| formula | system | method | remark | result |
|---|---|---|---|---|
| Ru (0001), bare | reaction Hf(NMe2)4 → Hf(NMe2)3* + NMe2* (Hf(NMe2)4 = tetrakis(dimethylamido)hafnium) at a full inhibitor layer of diethyl sulfide (bound by Et2S → C2H5S* + C2H5*; 2.5 per nm²), 1.57 nm² surface unit cell, gas-phase pressure of 10 Pa | transition-state theory on optB88-vdW//r2SCAN+rVV10 | not checked against measurements; an unconfirmed saddle; the inhibitors move aside, over an unknown barrier; with estimated vibrations | log k (base 10, k in s⁻¹) for the surface reaction from the adsorbed state at 250 °C -5.0 |
| SiOCH, modeled as methylated amorphous SiO2 with 2.8 Si-CH3 and 1.4 OH per nm² | reaction [C5H15N2Si]* + Ru(tmm)(CO)3 → [C5H15N2Si]Ru(tmm)(CO)2* + CO (Ru(tmm)(CO)3 = tricarbonyl(trimethylenemethane)ruthenium) at a full inhibitor layer of tris(dimethylamino)(methyl)silane (bound by SiMe(NMe2)3 + H* → SiC5H15N2* + C2H7N; 0.7 per nm²), 1.45 nm² surface unit cell, gas-phase pressure of 10 Pa | transition-state theory on HSE06-D3(BJ)//r2SCAN+rVV10 | not checked against measurements; an unconfirmed saddle; one patch of a glass that a learned potential made; the slab may have a lower form; with estimated vibrations | log k (base 10, k in s⁻¹) for the surface reaction from the adsorbed state at 250 °C -7.3 |
| β-Si3N4(0001) surface terminated with 6.0 OH nm⁻² and 6.0 NH nm⁻² | reaction N-H* + HfCl4 → N-HfCl3* + HCl, 1.50 nm² surface unit cell, gas-phase pressure of 10 Pa | transition-state theory on HSE06-D3(BJ)//r2SCAN+rVV10 | r2SCAN+rVV10 missed its lab check on sticking probabilities; a higher saddle may lie on the way; a lower path may exist; includes a surface proton's move; other bonds change too; the slab has a lower form; with estimated vibrations | log k (base 10, k in s⁻¹) for the surface reaction from the adsorbed state at 250 °C -12.5 |
| a-Al2O3 with an OH site density of 7.2 sites/nm² | reaction Ru(tmm)(CO)3 → Ru(tmm)(CO)2* + CO (Ru(tmm)(CO)3 = tricarbonyl(trimethylenemethane)ruthenium) at a full inhibitor layer of acetylacetone (enol) (bound by Hacac + OH* → C5H7O2* + H2O; 3.6 per nm²), less one molecule per cell,, 1.11 nm² surface unit cell, gas-phase pressure of 10 Pa | transition-state theory on rev-vdW-DF2//r2SCAN+rVV10 | not checked against measurements; an unconfirmed saddle; one patch of a glass that a learned potential made; the slab has a lower form; with estimated vibrations | log k (base 10, k in s⁻¹) for the surface reaction from the adsorbed state at 250 °C -8.5 |
| amorphous HfO2 with 6.7 OH per nm² | reaction O-H* + HfCp2Me2 → O-Hf(C5H5)2Me* + CH4 (HfCp2Me2 = bis(cyclopentadienyl)dimethylhafnium) at a full inhibitor layer of aniline (bound by aniline + OH* → C6H6N* + H2O; 4.2 per nm²), less one molecule per cell,, 1.19 nm² cell, gas at 10 Pa | transition-state theory on optB88-vdW//r2SCAN+rVV10 | not checked against measurements; one patch of a glass that a learned potential made; with estimated vibrations | log k (base 10, k in s⁻¹) for the surface reaction from the adsorbed state at 250 °C -6.8 |
| bare W(110) | reaction MoOF4 → MoF4* + O* at a full inhibitor layer of acetylacetone (enol) (bound by Hacac → C5H7O2* + ½ H2; 2.7 per nm²), 1.48 nm² cell, gas at 10 Pa | transition-state theory on rev-vdW-DF2//r2SCAN+rVV10 | not checked against measurements; from a constrained structure, not a true saddle; the adsorbed precursor is ionized, so this holds only at about one per cell; with estimated vibrations | log k (base 10, k in s⁻¹) for the surface reaction from the adsorbed state at 400 °C -2.0 |